{"formula": "bare NiSi(010), in the setting Pnma, whose b is the shortest axis", "case": "surface Ni atom (bonded to H and 5 Si, and to Ge of the adsorbate; 0.2 Å above the adsorbate-free surface's top heavy atom) beside reacted GeH4 (split into GeH3 (on Ni and Si) and H (on Si)), coverage 0.89 per nm²", "xc": "RPBE ΔSCF on r2SCAN+rVV10 geometries", "remark": "its lab check passed, but had no case like this; the thin slab distorts; the surface is metastable, as it has a lower form; its calibration, in a metal, may not carry over; other products may be lower", "core-level Ni 2p3/2 binding energy (from the Fermi level, calibrated to one measured line) [eV]": 853.09}
{"formula": "OH/H-terminated Si(100)-(2×1) (one of each per dimer, all OH on the same side of the dimer row)", "case": "C atom (in C4F5; bonded to 2 C, and to Si of the surface) of reacted hexafluorobutadiene (split into C4F5 (on Si) and F (on Si)), θ = 0.85 nm⁻²", "xc": "PBEsol ΔSCF on r2SCAN+rVV10 geometries", "remark": "its lab check passed, but had no case like this; other products may be lower", "core-level C 1s binding energy (from the vacuum level of the adsorbate-free surface, calibrated to one measured line) [eV]": 289.42}
{"formula": "wurtzite CoO(0001) with 5.7 bridging OH per nm² (a model of cobalt's native oxide)", "case": "full inhibitor layer of aniline (bound by aniline + OH* → C6H6N* + H2O), 1.40 nm² cell, 3.6 molecules per nm²", "xc": "r2SCAN+rVV10", "remark": "this method missed its lab check on layers' densities and losses; the layer with a gap isn't in its best packing", "reaction energy of putting back the most weakly held molecule [eV]": -0.07}
{"formula": "bare Ru(0001) surface relative to amorphous HfO2 with 6.7 OH nm⁻²", "case": "initial uptake of tetrakis(tert-butoxo)hafnium after the inhibitor acetylacetone (enol) (100 Pa; a layer with a one-molecule gap in each cell wherever it stays), precursor gas at 10 Pa", "xc": "transition-state theory on rev-vdW-DF2//r2SCAN+rVV10 (no better than guessing on published processes)", "remark": "this method missed its lab check on sticking probabilities; first steps on ideal surfaces, not a film's selectivity; one patch of a glass that a learned potential made; this approach missed its lab check on selectivity; uptake on HfO2 is rough; uptake on Ru(0001) may be too high", "log10 of the uptake rate on Ru(0001) over that on HfO2 (150 °C)": 20.5, "log10 of the uptake rate on Ru(0001) over that on HfO2 (250 °C)": 17.1}
{"formula": "slab model of the antipolar orthorhombic Pbca Hf0.5Zr0.5O2 (010) surface (free-standing, 6 cation layers)", "case": "cations ordered in alternating Hf and Zr planes, 5 H2O added to each face of the 51 Å² surface cell, Miller indices for a 10.0 × 5.2 × 5.1 Å cell", "xc": "one-shot HSE06 on r2SCAN+rVV10 orbitals and geometries", "remark": "not checked against measurements; some molecules are loosely bound and turn easily; sensitive to the arrangement of H", "change in ionisation energy from the bare film (from the bulk band edge, mean of both faces) [eV]": -2.70}
{"formula": "two-step thermal ALD of Ru on Ru(10-15), with a Ru(C2H5)Cp(CO)2 dose followed by a N2H4 dose", "case": "doses: 10 Pa for 2 s then 100 Pa for 10 s, with 5 s purges", "xc": "a mean-field microkinetic model on optB88-vdW//rev-vdW-DF2 (worse than guessing on published processes)", "remark": "this model missed its lab check; every site acts as a step edge in the model; the precursor already loosens a ligand as it lands; the model has no sink for the precursor's carbon, so any that stays limits growth; no growth of Ru, with solid C favoured; that may be false, as this functional puts deposition too far uphill", "net Ru growth per cycle (100 °C) [atoms/nm²]": 0.00, "net Ru growth per cycle (200 °C) [atoms/nm²]": 0.00, "net Ru growth per cycle (300 °C) [atoms/nm²]": 0.0069}
{"formula": "gaseous Sn(vinyl)4", "case": "name: tetravinyltin", "xc": "ωB97M-V//ωB97X-D3(BJ)", "C 2p share of the orbital emptied by vertical ionization [%]": 75, "H 1s share of the orbital emptied by vertical ionization [%]": 10, "Sn 5p share of the orbital emptied by vertical ionization [%]": 9, "root-mean-square radius of the orbital emptied by vertical ionization [Å]": 2.5}
{"formula": "monoclinic hafnium(IV) oxide", "case": "Pb-on-Hf substitution (PbHf), M_tot = 1 μ_B at q = -1, M_tot = 0 μ_B at q = -2", "xc": "HSE06", "remark": "one charge is never the lowest (negative U); such energies were too low in their lab check", "vertical emission energy if radiative (electron capture at charge -1) [eV]": 1.57, "vertical photoionization energy (electron release from charge -2) [eV]": 3.65}
{"formula": "random zinc-blende CdTe0.5Se0.5 alloy", "xc": "r²SCAN", "lattice constant a [Å]": 6.343, "mean Cd-Se bond length [Å]": 2.676, "mean Cd-Te bond length [Å]": 2.823}
{"formula": "LuNiC2", "sg": "Amm2", "case": "r2SCAN-optimized geometry with lattice parameters a < b < c", "xc": "HSE06", "remark": "the lattice has imaginary phonons at 295 K in one or more functionals", "product ρλ of resistivity and mean free path (constant mean free path, along a) [×10⁻¹⁶ Ω m²]": 9.72, "product ρλ of resistivity and mean free path (constant mean free path, along b) [×10⁻¹⁶ Ω m²]": 37.2, "product ρλ of resistivity and mean free path (constant mean free path, along c) [×10⁻¹⁶ Ω m²]": 112, "product ρλ of resistivity and mean free path (constant mean free path, from the conductivity's mean over directions) [×10⁻¹⁶ Ω m²]": 21.6}
{"formula": "bare alpha-Al2O3 (0001)", "case": "Cl atom (bonded to Al of the surface) of reacted Si2Cl6 (split into Cl5Si2 (on Al and O) and Cl (on Al)), θ = 0.73 nm⁻²", "xc": "HSE06 ΔSCF on r2SCAN+rVV10 geometries", "remark": "not checked against measurements; other products may be lower", "core-level Cl 2p3/2 binding-energy shift (relative to Cl bonded to Si in gaseous Si2Cl6) [eV]": -2.87}
{"formula": "isolated system of one neutral manganese atom and one neutral cesium atom", "case": "lowest-energy state found, zero impact parameter, as a function of c.m. collision energy", "xc": "scalar-relativistic MP2", "remark": "not checked against measurements", "distance of closest approach (at 1 eV) [Å]": 2.861, "distance of closest approach (at 100 eV) [Å]": 1.112, "distance of closest approach (at 300 eV) [Å]": 0.869, "distance of closest approach (at 1000 eV) [Å]": 0.621, "distance of closest approach (at 3000 eV) [Å]": 0.4452}
{"formula": "B-Ta2O5", "sg": "C2/c", "case": "Cd on Ta's site, with the pure elements as reservoirs", "xc": "r2SCAN with HSE06 band edges", "remark": "not checked against measurements", "formation energy with Fermi level in mid gap [eV]": 8.78, "most stable charge with Fermi level in mid gap [e]": -3}
{"formula": "MgCuSn", "sg": "F-43m", "xc": "HSE06", "remark": "not checked against measurements", "ballistic conductance per area (across the (001) plane) [×10¹⁵ S/m²]": 0.703, "ballistic conductance per area (across the (110) plane) [×10¹⁵ S/m²]": 0.686, "ballistic conductance per area (across the (111) plane) [×10¹⁵ S/m²]": 0.712, "ballistic conductance per area (mean over all planes) [×10¹⁵ S/m²]": 0.700}
{"formula": "gaseous InCl2(NC4H8)⁻", "case": "doublet, anion of: dichloro(pyrrolidino)indium", "xc": "ωB97X-D3(BJ)", "Hirshfeld charge on the In atom [e]": 0.27, "Hirshfeld charge on each Cl atom [e]": -0.43, "Hirshfeld charge on the pyrrolidino ligand [e]": -0.40, "Hirshfeld spin population on the In atom": 0.62, "Hirshfeld spin population on each Cl atom": 0.09, "Hirshfeld spin population on the pyrrolidino ligand": 0.20}
{"formula": "BCl3 on clean CoSi2(111) with a Si-Co-Si trilayer termination", "case": "intact molecule, surface coverage 0.91 nm^-2", "xc": "rev-vdW-DF2", "remark": "at best metastable, as a reacted form is lower in r2SCAN+rVV10", "shortest bond from adsorbate B to surface Co [Å]": 2.05}
{"formula": "Si3N4 in non-crystalline form", "case": "one H2 molecule", "xc": "rev-vdW-DF2 on r2SCAN+rVV10 geometries", "remark": "not checked against measurements; a learned potential made the glass; for the intact gas, which may also react with the glass", "solution energy at the lowest site (from the free gas, negative if bound, median over 5 cells) [eV]": 0.08}
{"formula": "vapor-phase Si(CF3) splitting into one silicon atom and CF3", "xc": "CCSD(T)//ωB97X-D3(BJ)", "remark": "not checked against measurements", "bond dissociation energy at 0 K [eV]": 2.82}
{"formula": "Co", "sg": "P63/mmc", "case": "Fe on Co's site at the basal ⟨a⟩ edge dislocation, Burgers vector 1/3⟨11-20⟩, line along ⟨1-100⟩, glide plane (0001), one defect per 8.7 Å of line", "xc": "RPBE", "distance from Fe to its nearest atom (at the core) [Å]": 2.44, "Löwdin charge of Fe (at the core) [e]": 0.30, "Hirshfeld moment of Fe (at the core) [μB]": 2.70, "distance of its best site from the core's centre [Å]": 3.1, "excess Voronoi volume of its best site in the clean core [%]": 6.3}
{"formula": "anosovite-type tritantalum pentanitride", "case": "Ge-on-Ta substitution (GeTa), 8f Wyckoff site, 6 N neighbours, mean distance 2.09 Å", "xc": "DD-RSH-CAM", "remark": "this method missed its lab check", "transition level above valence band (+3/+2) [eV]": 0.99, "transition level below conduction band (+3/+2) [eV]": 1.31}
{"formula": "gas-phase ion-pair formation e⁻ + MgH(OEt) → Mg(OEt)⁺ + H⁻ + e⁻", "xc": "r2SCAN-D4//ωB97X-D3(BJ)", "remark": "not checked against measurements", "thermochemical threshold energy at 0 K [eV]": 9.49}
{"formula": "O at the asymmetric 61.9° grain boundary (1 -5 5)/(-7 -1 1) (Σ17) in bcc Mo", "case": "minimum-energy arrangement found, solute density 1.41 atoms nm⁻²", "xc": "r²SCAN", "remark": "the solute changed the boundary's structure", "shortest O-Mo distance [Å]": 2.04, "mean Bader charge of the O solute atoms [e]": -1.22, "mean Voronoi volume of the O solute atoms [Å³]": 12.8}
{"formula": "rutile SnO2", "sg": "P42/mnm", "case": "Ta on Sn's site, charge +1", "xc": "HSE06", "distance from Ta to O (the 4 nearest O) [Å]": 1.99, "stretching force constant between Ta and O (the 4 nearest O) [eV/Å²]": 7.4, "distance from Ta to O (the 5th to 6th nearest O) [Å]": 2.00, "stretching force constant between Ta and O (the 5th to 6th nearest O) [eV/Å²]": 5.7}
{"formula": "gas-phase ion-pair formation e⁻ + Rh(thd) → Rh⁺ + thd⁻ + e⁻", "case": "thd: 2,2,6,6-tetramethyl-3,5-heptanedionato", "xc": "B2GP-PLYP-D3(BJ)//ωB97X-D3(BJ)", "remark": "not checked against measurements; a ground state's spin is unsure; an atom's spin-orbit lowering may be too small", "thermochemical threshold energy at 0 K [eV]": 7.92}